Simulation summary

Compound & Symmetry & Case & Functional & Remark & Result \\
\hline
gallium arsenide (GaAs) & - & Cl dopant on an As site, charge +2, atom: As with 4 Ga at 2.41 to 2.48 Å, 4.1 Å from the defect & r2SCAN & - & net Bader charge on As in the ground state -0.65 e; shift in the QTAIM atomic charge of As from its value in the defect-free crystal 0.02 e \\
cubic copper (Cu) & Fm-3m, #225 & (111) cleavage with As replacing Cu atoms at the fracture plane, 1 As per 4 primitive in-plane unit cells (planar density 4.52 × 10¹⁴ cm⁻²), electrically neutral cell, cleaved between layers initially 2.06 Å apart, As on the relaxed fracture surface & r2SCAN & - & q_Bader(As) -0.39 e; shortest arsenic-copper distance 2.542 Å; height of arsenic relative to the outermost substrate atom 0.28 Å \\
clean (110)-oriented RuAl surface & - & As atom (bonded to 3 H, and to Ru of the surface) of intact adsorbed AsH3, coverage 1.00 × 10¹⁴ cm⁻² & r2SCAN on r2SCAN+rVV10 geometries & at best metastable, as a reacted form is lower & As Bader charge (ground state) 0.79 e; Q_Bader of As (final state, incl. core-hole charge) 0.47 e; Bader electrons gained by the adsorbate upon core-hole creation (overestimates the charge transfer) 0.74 \\
CuAu-I ordered InGaAs2 & P-4m2, #115 & Hf dopant on a Ga site, ordered model with indium and gallium on alternate (001) planes (actual alloy mostly disordered), defect charge +1 & r2SCAN & - & As Bader charge averaged over 4 atoms located 2.6 Å from the center of the defect -0.95 e; In Bader charge averaged over 8 atoms located 4.2 Å from the center of the defect 0.71 e; Ga Bader charge averaged over 3 atoms located 4.2 Å from the center of the defect 0.68 e \\
Si & Fd-3m & As on Si's site at the coherent twin boundary on (111), charge +1 & r2SCAN & - & Bader charge on As at the site closest to the fault plane -1.19 e; d_min(As–X) at the site nearest the fault plane, X = any neighboring atom 2.425 Å; Q_Bader(As), far from the fault -1.21 e; As nearest-neighbour distance far from the fault plane 2.424 Å \\
cubic germanium (Ge) & Fd-3m, #227 & As replacing Ge at the coherent twin interface with (111) twin plane, charge state 0, with its electron or hole retained, as under heavy doping & r2SCAN (VASP) & - & Bader charge on As at the site closest to the fault plane -0.4 e; minimum As–Ge separation for the site nearest the fault plane 2.507 Å; off-center displacement of As at the site closest to the fault plane 0.00 Å; Q_Bader(As), far from the fault -0.4 e; shortest As–Ge bond length far from the fault 2.507 Å; off-center displacement of As far from the fault 0.00 Å \\
GaN & P63mc & As on N's site at the inversion domain boundary of the type IDB* on (10-10), charge 0 & r2SCAN & - & Bader charge on As at the site closest to the fault plane -1.07 e; d_min(As–X) at the site nearest the fault plane, X = any neighboring atom 2.233 Å; Q_Bader(As), far from the fault -1.02 e; As nearest-neighbour distance far from the fault plane 2.247 Å; V_rel (far from the fault) 17.3 Å3 \\
gaseous tris(dimethylamino)arsine (As(NMe2)3) & - & As atom (bonded to 3 N), single molecule in vacuum & r2SCAN on r2SCAN+rVV10 geometries & - & As Bader charge (ground state) 1.38 e; Q_Bader of As (final state, incl. core-hole charge) 1.33 e \\